compound & symmetry & theory & average distance from Au to its 10 nearest neighbors [angstrom] \\
\hline
LuZrAu$_4$ & C2/m & DFT-PBE & 2.971 \\
AuIn & Pm & DFT-r2SCAN & 2.985 \\